First-principles data

| Formula | System | Method | Remark | Stable charge with the Fermi level at the VBM of ZnO [e] | Stable charge with the Fermi level at the CBM of ZnO [e] |
|---|---|---|---|---|---|
| O vacancy near the a-Al2O3/ZnO(11-20) interface | 0.5 Å into the ZnO from interface 1 | HISS | one site in one model; shallow levels aren't counted | 2 | 0.00 |